Ru solute at the fcc Cu Σ7 (321)[1̄11] STGB, Cu-site substitution, solute areal density 1.05 nm⁻² by PBEsol (remark: the functionals differ on the solute's moment) → magnetic moment at the Ru solute site 0.00 Bohr magnetons